Calculated properties

| formula | space group | case | theory | remark | result |
|---|---|---|---|---|---|
| bare Mo(110) surface | - | Si atom (bonded to 2 F, and to 3 Mo of the surface) of intact adsorbed SiF2, surface concentration Γ = 0.89 nm⁻² | PBEsol ΔSCF on r²SCAN+rVV10 geometries | not checked against measurements | core-level Si 2p3/2 binding-energy shift (relative to Si bonded to 2 F in gaseous SiF2, after adding the adsorbate-free surface's work function) -4.93 eV |
| Sr-site-substituted SrHfO3 in the perovskite structure (1 Cd per 8 f.u.) | - | relaxed to zero stress, P-4m2 symmetry, referred to the pseudocubic cell with a ≤ b ≤ c | PBEsol on r²SCAN+rVV10 geometries | this method missed its lab check | optical permittivity along a 4.50; optical permittivity along b 4.50; optical permittivity along c 4.63 |
| In-Ga-Zn oxide (amorphous, 3:1:1 metal atomic ratio) | - | In atom (bonded to 5 O; 3.83 Å from the defect) at interstitial H (charge -1; as H on metal; nearest metals In at 1.9 Å, In at 2.0 Å, Zn at 2.7 Å, Ga at 2.9 Å and In at 3.4 Å) | r²SCAN | not checked against measurements; a learned potential made the glass; usually not the lowest form at this charge; without the cell's charged background, about 0.2 eV higher per unit of positive charge; with the core hole its sign may differ | initial-state In 1s binding-energy shift (relative to its element's mean in the defect-free film) -0.35 eV; initial-state In 1s binding-energy shift (relative to the same atom without the defect) -0.16 eV |
| NbAl3 | I4/mmm, #139 | vacancy-assisted silver migration, substituting for Al, as a complex with a vacant Al site | RPBE on r²SCAN geometries | not checked against measurements; activation energies built on it missed their lab check | migration barrier (within the (001) plane) 1.34 eV; upper bound on the migration barrier (in all three dimensions) 1.52 eV; top of the highest hop in which the guest moves (above the lowest guest-vacancy pair) 1.34 eV |
| ZrSiO4 | I41/amd, #141 | substitutional fluorine impurity at the oxygen site adjacent to a zirconium-site vacancy, in the q = -3 charge state | r²SCAN | such values missed their lab check | initial-state O 1s binding-energy shift from the perfect crystal (one atom 2.4 Å from the defect's centre) -1.49 eV; initial-state O 1s binding-energy shift from the perfect crystal (mean over 2 atoms 2.5 Å from the defect's centre, the lower in value of 2 sorts there) -2.02 eV; initial-state O 1s binding-energy shift from the perfect crystal (mean over 2 atoms 2.5 Å from the defect's centre, the higher in value of 2 sorts there) -1.77 eV; initial-state O 1s binding-energy shift from the perfect crystal (one atom 3.2 Å from the defect's centre) -2.04 eV; initial-state O 1s binding-energy shift from the perfect crystal (mean over 2 atoms 3.3 Å from the defect's centre) -0.55 eV; initial-state O 1s binding-energy shift from the perfect crystal (one atom 3.4 Å from the defect's centre) -1.78 eV |
| ZrN | Fm-3m, #225 | Rh_i migration | r²SCAN | not checked against measurements | migration barrier (in all three dimensions) 0.53 eV; solution energy at the highest saddle (against bulk Rh) 8.25 eV; energy of the true interstitial above the lowest form, where it takes a host atom's site 0.29 eV; migration barrier as a true interstitial, never resting on a host atom's site 0.24 eV |
| PtAl2 | Fm-3m, #225 | CaF2-type, [111] compression, all other stresses relaxed to zero | r²SCAN | not checked against measurements; approximate; only a few wavevectors were tested | true stress at the first instability (by a soft phonon) 10.3 GPa; engineering compressive strain at the first instability 7.0 % |
| amorphous In-Zn oxide (In:Zn = 1:1) | - | O atom (bonded to 1 In and 3 Zn; 3.28 Å from the defect) at an O vacancy holding one H (charge +1; as H on metal; the missing O was bonded to 1 In and 2 Zn; nearest metals Zn at 1.7 Å, Zn at 1.9 Å, In at 2.2 Å, Zn at 3.3 Å and Zn at 3.5 Å) | r²SCAN | not checked against measurements; a learned potential made the glass; without the cell's charged background, about 0.2 eV higher per unit of positive charge; with the core hole its sign may differ | initial-state O 1s binding-energy shift (relative to its element's mean in the defect-free film) 0.22 eV; initial-state O 1s binding-energy shift (relative to the same atom without the defect) 0.12 eV |
| product adduct in the gas-phase ligand-exchange reaction of W(CH3)2F4 with Al(CH3)3 to give W(CH3)3F3 and Al(CH3)2F | - | spin singlet | ωB97X-D3(BJ) | - | W-F distance (bond that the reaction breaks) 2.15 Å; W-F Mayer bond order (bond that the reaction breaks) 0.40; Al-C distance (bond that the reaction breaks) 3.39 Å; Al-C Mayer bond order (bond that the reaction breaks) 0.00; W-C distance (bond that the reaction forms) 2.17 Å; W-C Mayer bond order (bond that the reaction forms) 1.13 |
| the reaction CH3CH2CHC* → CH3CHCHC* + H* on Al/Ru-terminated RuAl(110) | - | - | rev-vdW-DF2 | not checked against measurements | reaction energy (each species adsorbed separately) -0.26 eV |
| reaction Rh(C2H4)2(acac)* → Rh(C2H4)(acac)* + C2H4* on Rh(211) precovered with 7.9 O per nm² | - | 1.78 nm² cell, acac: acetylacetonate | harmonic transition-state theory on r²SCAN+rVV10//rev-vdW-DF2 | the same calculation in rev-vdW-DF2 missed its lab check on clean surfaces' barriers; the surface itself rearranges; DFT didn't follow the whole path; the slab's lower magnetic state isn't used; may be too fast, as any rise to the separated fragments isn't counted | log10 of the forward rate constant in s⁻¹ (200 °C) 3.6; log10 of the forward rate constant in s⁻¹ (300 °C) 5.2; log10 of the forward rate constant in s⁻¹ (400 °C) 6.4 |
| anatase TiO2 | - | substitutional gadolinium impurity at the titanium site | r²SCAN with HSE06 band edges | this method missed its lab check on levels | zero phonon line (electron capture at charge 0) 2.75 eV; relaxation energy (electron capture at charge 0) 1.30 eV; mean phonon energy (electron capture at charge 0) 55 meV; lower bound on the Huang Rhys factor (electron capture at charge 0) 23.5; classical barrier to nonradiative capture (electron capture at charge 0) 0.40 eV; emission width at 300 K (electron capture at charge 0) 0.71 eV |
| amorphous indium zinc oxide with an atomic In:Zn ratio of 1:2 | - | O atom (bonded to 1 In and 3 Zn; 3.32 Å from the defect) at interstitial H (charge +1; as a hydroxyl; nearest metals Zn at 2.3 Å, In at 2.5 Å, In at 2.6 Å, In at 2.8 Å and In at 2.9 Å) | r²SCAN | such values missed their lab check; a learned potential made the glass | quadrupole coupling C_Q of ¹⁷O -2.11 MHz; field-gradient asymmetry η 0.74 |
| Si-Ge oxidation reaction of Si(OH)3-Ge(SiH3)3 (a molecular model of SiGe) with aqueous peroxyacetic acid | - | stepwise oxidation mechanism, 3 additional explicit waters, etchant concentration 1 mol/L | ωB97M-V/C-PCM//B3LYP-D4 | this method missed its lab check; ωB97M-V's barriers for Ge and SiGe are far above those from measured etch rates | Gibbs energy barrier at 25 °C (largest rise from the reactants or any minimum reached first) 80.8 kJ/mol; log10 of the Eyring rate per bond in s⁻¹ (25 °C, 1 mol/L of etchant) -1.4 |
| amorphous indium zinc oxide with an atomic In:Zn ratio of 1:5 | - | hydroxyl's O at interstitial H (charge +1) | r²SCAN with half a core hole | such values missed their lab check; a learned potential made the glass; some sites include a lasting rearrangement of the glass | centroid of the O K-edge absorption (over 528 to 548 eV, with 1 eV broadening, calibrated to ZnO's measured peak, mean over 27 sites) 540.14 eV; centroid of the O K-edge absorption (over 528 to 548 eV, with 1 eV broadening, calibrated to ZnO's measured peak, lowest of 27 sites) 539.37 eV; centroid of the O K-edge absorption (over 528 to 548 eV, with 1 eV broadening, calibrated to ZnO's measured peak, highest of 27 sites) 540.61 eV; scatter (1σ) of the centroid of the O K-edge absorption (over 27 sites) 0.25 eV; centroid of the O K-edge absorption (over 528 to 548 eV, with 1 eV broadening, calibrated to ZnO's measured peak, mean over the 6 sites where it's bonded to 1 In and 2 Zn) 540.08 eV; centroid of the O K-edge absorption (over 528 to 548 eV, with 1 eV broadening, calibrated to ZnO's measured peak, mean over the 19 sites where it's bonded to 3 Zn) 540.17 eV |
| SiO2(101) (α-cristobalite, 4.9 single silanols/nm²) | - | reaction O-SiH2(NMe2)* + NH3 → O-SiH2(NH2)* + HNMe2 (co-reactant's ligand exchange; following O-H* + SiH2(NMe2)2 → O-SiH2(NMe2)* + HNMe2; the grafted Si is bonded to one O of the surface), lateral cell size 1.63 nm² | r²SCAN+rVV10 | this method missed its lab check on barriers; a higher saddle may lie on the way | activation barrier (from the adsorbed state) 0.69 eV; transition-state energy (relative to the separated reactants) 0.04 eV; reverse barrier (from the adsorbed products) 0.39 eV; overall barrier (largest rise from any state to a later one, desorption included) 0.77 eV |
| amorphous indium gallium oxide with an atomic In:Ga ratio of 2:1 | - | O atom (bonded to 3 In; 2.93 Å from the defect) at an O vacancy (charge 0; the missing O was bonded to 2 In and 1 Ga; nearest metals Ga at 1.6 Å, In at 2.0 Å, In at 2.6 Å, In at 3.1 Å and In at 3.4 Å) | HSE06 on r²SCAN geometries | such values missed their lab check; a learned potential made the glass | quadrupole coupling C_Q of ¹⁷O 4.03 MHz |
| Ti | P63/mmc, #194 | Ar_i migration | RPBE on rescaled r²SCAN geometries | not checked against measurements | migration barrier for diffusion in three dimensions (without zero-point energy) 0.88 eV; migration barrier for diffusion in three dimensions (with zero-point energy from r2SCAN) 0.86 eV |
| step CH3CH2I* → CH2CH2I* + H* on hfac-precovered Ir(111) (1.9 hfac/nm²) | - | 1.61 nm² cell, hfac: hexafluoroacetylacetonate | rev-vdW-DF2 | this method missed its lab check on clean surfaces' barriers; any barrier to entering the layer is left out | energy of the transition state relative to the gas-phase reactant -0.47 eV |
| Ni | Fm-3m, #225 | tensile axis ∥ [100], all other σ_ij = 0 | r²SCAN | the same calculation in PBEsol missed its lab check; in PBEsol an instability sets in before the peak | ideal tensile strength (first peak of the true stress) 39.7 GPa |
| In-Ga-Zn oxide (amorphous, 2:1:3 metal atomic ratio) | - | O atom (neighbours Zn at 1.91 Å (which has 4 O), In at 2.06 Å (5 O), In at 2.14 Å (4 O); 3.15 Å from the defect) at an O vacancy (charge 0; the missing O was bonded to 1 In and 3 Zn; nearest metals In at 1.4 Å, Zn at 1.9 Å, Zn at 2.0 Å, Zn at 2.2 Å and Zn at 3.2 Å), smeared by 1 eV, energy axis anchored to the peak position measured for ZnO | LAK with a full core hole on r²SCAN geometries | not checked against measurements; a learned potential made the glass | peak cross-section of the O K-edge absorption (1st of 4 peaks) 0.90 Mb; peak cross-section of the O K-edge absorption (2nd of 4 peaks) 0.73 Mb; peak cross-section of the O K-edge absorption (3rd of 4 peaks) 0.46 Mb; peak cross-section of the O K-edge absorption (4th of 4 peaks) 0.45 Mb |
| 8-formula-unit BaTiO3 perovskite supercell with 1 Ca substituted for Ba and 1 Zr for Ti | - | single SQS, zero stress, space group R3m | DD-PBE0 on r²SCAN+rVV10 geometries | not checked against measurements | calculated band gap 4.06 eV |
| non-crystalline ZrO2 layer over a non-crystalline Al2O3 underlayer | - | Al atom (bonded to 1 H at 1.64 Å and 4 O at 1.82 to 1.92 Å; bonded to the added H; 2.5 Å into the amorphous Al2O3 from the interface) at interstitial H (charge -1; 3.1 Å into the amorphous Al2O3 from the interface) in a stack | r²SCAN ΔSCF on HSE06 geometries | atoms' shifts narrowly missed their lab check; one small model of the interface; includes a wider rearrangement of the stack; the frozen core made Al's shifts 12% off in test molecules | core-level Al 2p binding-energy shift (relative to the mean line inside the amorphous Al2O3 without the defect) -0.87 eV |
| gas-phase formation of TaH3(CH3O)2 and AlH2(CH3O) from TaH2(CH3O)3 and AlH3 via ligand exchange | - | - | CCSD(T)//ωB97X-D3(BJ) | not checked against measurements; the saddle lies below the separated products; its basis overbinds saddles with such heavy atoms, so the barrier is probably too low | activation enthalpy at 298 K (from separated reactants, singlet path) -117.5 kJ/mol |